Calculated properties

Nb3W4Mo (space group P4mm) | MACE-MPA-0 (machine-learned potential) | lowest ω_opt(Γ) (< 0 if imaginary): 53.94 1/cm
Ti3Mo5 (space group C2/m) | GGA-PBEsol | lowest ω_opt(Γ) (< 0 if imaginary): 151.7 1/cm
LaSc5Al4 (space group P4/mmm) | PET-OMAD-S (machine-learned potential) | lowest ω_opt(Γ) (< 0 if imaginary): 53.41 1/cm
Cs2HgSnTe4 (space group I-42m) | GGA-PBEsol | lowest ω_opt(Γ) (< 0 if imaginary): 26.70 1/cm
CaPdMnGe2 (space group I-4m2) | GGA-PBEsol | lowest ω_opt(Γ) (< 0 if imaginary): 89.48 1/cm
LaNi2Ga (space group R-3m) | SevenNet-l3i5 (machine-learned potential) | lowest ω_opt(Γ) (< 0 if imaginary): 74.33 1/cm
Ca2RuSi2 (space group C2/m) | GGA-PBEsol | lowest ω_opt(Γ) (< 0 if imaginary): 110.1 1/cm
BaScCuTe3 (space group P21/m) | SevenNet-l3i5+D3(BJ) (machine-learned potential) | lowest ω_opt(Γ) (< 0 if imaginary): 26.20 1/cm
HfCo2Ga5 (space group I4/mmm) | GGA-PBEsol | lowest ω_opt(Γ) (< 0 if imaginary): 94.24 1/cm
CaMg5Y4 (space group P4/mmm) | PET-OMAD-S (machine-learned potential) | lowest ω_opt(Γ) (< 0 if imaginary): 52.40 1/cm
ScVFe2 (space group P4/mmm) | vdW-DF3-opt2 | lowest ω_opt(Γ) (< 0 if imaginary): 127.0 1/cm
BeZn2STe2 (space group P63mc) | GGA-PBEsol | lowest ω_opt(Γ) (< 0 if imaginary): 29.09 1/cm
Au5Al (space group P-62m) | EAM (force field) | lowest ω_opt(Γ) (< 0 if imaginary): 48.32 1/cm
Ti2PtAl3 (space group Cmmm) | PET-OMAD-S (machine-learned potential) | lowest ω_opt(Γ) (< 0 if imaginary): 104.6 1/cm
CoNiB (space group Fdd2) | GGA-PBEsol | lowest ω_opt(Γ) (< 0 if imaginary): 111.3 1/cm
RbHg2InTe4 (space group I222) | GGA-PBEsol | lowest ω_opt(Γ) (< 0 if imaginary): 20.22 1/cm